We ran rev-vdW-DF2//r²SCAN+rVV10 on Ti(OiPr)4 adsorbed on bare Si0.5Ge0.5(100), with buckled dimers (p(2×2)) (coverage 0.41 per nm², intact) (remark: the same calculation in r2SCAN+rVV10 missed its lab check; one random arrangement of the alloy) and found that its E_ads (negative for stable adsorption) is -2.21 eV.

When acetylacetone (enol) adsorbed on GaAs(100)-(2×2), ending in As dimers with one H each (coverage 0.78 per nm², intact) is calculated with rev-vdW-DF2//r²SCAN+rVV10 (remark: not checked against measurements), the E_ads (negative for stable adsorption) is -0.53 eV.

We ran HSE06-D3//r²SCAN+rVV10 on InMe3 adsorbed on bare amorphous HfO2 (coverage 0.84 per nm², intact) (remark: not checked against measurements; one small patch, and a learned potential made the glass; at best metastable, as a reacted form is lower in r2SCAN+rVV10) and found that its E_ads (negative for stable adsorption) is -1.87 eV.

We ran HSE06-D3//r²SCAN+rVV10 on EtOH adsorbed on bare anatase TiO2(001) (coverage 0.78 per nm², intact) (remark: the real surface's reconstruction is left out; the surface is metastable, as it has a lower form; at best metastable, as a reacted form is lower in r2SCAN+rVV10; a bond of the surface opens) and found that its E_ads (negative for stable adsorption) is -1.29 eV.

When Al(CH3CH(CH2)CH3)2(Me-amd) adsorbed on Al-terminated NiAl(100) (Me-amd: N,N'-dimethylacetamidinate) is calculated with RPBE//rev-vdW-DF2 (remark: the same calculation in rev-vdW-DF2 missed its lab check; some starts fell apart, so it may be short-lived), the adsorption energy (negative values indicate binding) is -0.69 eV and the E_f (vs. Al(s), CH₄(g), NH₃(g), H₂(g)) is 10.14 eV.

We ran RPBE-D3//r²SCAN+rVV10 on BCl₃ adsorbed on low-quartz SiO₂(10-10) with 7.6 vicinal silanols per nm² (coverage 0.76 per nm², intact) (remark: the same calculation in r2SCAN+rVV10 missed its lab check) and found that its E_ads (negative for stable adsorption) is -0.37 eV.

When OH adsorbed on bare 4H-SiC(11-20) (coverage 0.93 per nm², intact) is calculated with HSE06-D3//r²SCAN+rVV10 (remark: the same calculation in r2SCAN+rVV10 missed its lab check), the E_ads (negative for stable adsorption) is -4.27 eV.

When CH₄ adsorbed on the bare (110) facet of Cu (coverage 0.93 per nm², intact) is calculated with r²SCAN+rVV10 (remark: this method missed its lab check), the E_ads (negative for stable adsorption) is -0.19 eV.

When H₂ adsorbed on Rh(111) precovered with 2.5 Me-amd per nm² (1.57 nm² cell, Me-amd: N,N'-dimethylacetamidinate) is calculated with r²SCAN+rVV10//rev-vdW-DF2 (remark: the same calculation in rev-vdW-DF2 missed its lab check on clean surfaces; it may split as it lands; the slab's lower magnetic state isn't used), the adsorption energy (negative values indicate binding) is -0.53 eV.

When adsorbed Al(C₂H₅)₃ on an Al₃Sc(111) surface terminated by aluminum and scandium and already carrying 2.5 acetylacetonate ligands per square nanometer (2.03 nm² cell, acac: acetylacetonate) is calculated with optB88-vdW//rev-vdW-DF2 (remark: the same calculation in rev-vdW-DF2 missed its lab check on clean surfaces), the adsorption energy (negative values indicate binding) is -1.41 eV.

We ran RPBE//rev-vdW-DF2 on I adatom on Si-terminated IrSi(011) (axes b < a < c) at an Ir precoverage of 19.1 nm⁻² (1.57 nm² cell) (remark: the same calculation in rev-vdW-DF2 missed its lab check on clean surfaces; the surface itself rearranges) and found that its adsorption energy (negative values indicate binding) is -2.44 eV and its adsorption energy difference from the bare surface (positive if weaker) is -0.30 eV.

When Sn(NMe2)4 adsorbed on bare wurtzite ZnO(10-10) (coverage 0.75 per nm², intact) is calculated with RPBE-D3//r²SCAN+rVV10 (remark: not checked against measurements), the E_ads (negative for stable adsorption) is -3.50 eV.

We ran optB88-vdW//rev-vdW-DF2 on CH₃CH₂OH on O/Ru(0001) at an O precoverage of 9.8 atoms/nm² (1.02 nm² cell) (remark: the same calculation in rev-vdW-DF2 missed its lab check on clean surfaces) and found that its adsorption energy (negative values indicate binding) is -1.25 eV and its adsorption energy difference from the bare surface (positive if weaker) is -0.37 eV.

We ran RPBE-D3//r²SCAN+rVV10 on Hf(NMe2)4 adsorbed on Ge(111), with one Cl on each top Ge atom (coverage 0.80 per nm², intact) (remark: not checked against measurements; the gap nearly closes, so it's sensitive to the cell and method) and found that its E_ads (negative for stable adsorption) is -0.60 eV.

When EtSH adsorbed on fluorinated α-Al2O3(0001), with 5.1 terminal F and 5.1 bridging F per nm² (coverage 0.73 per nm², intact) is calculated with r²SCAN+rVV10 (remark: not checked against measurements), the E_ads (negative for stable adsorption) is -1.06 eV.

When Al(CH3)2Cl adsorbed on Al-terminated RuAl(100) precovered with 1.9 PF3 per nm² (1.07 nm² cell) is calculated with r²SCAN+rVV10//rev-vdW-DF2 (remark: the same calculation in rev-vdW-DF2 missed its lab check on clean surfaces; an adsorbed state may be short-lived), the adsorption energy (negative values indicate binding) is -2.19 eV and the adsorption energy difference from the bare surface (positive if weaker) is -0.24 eV.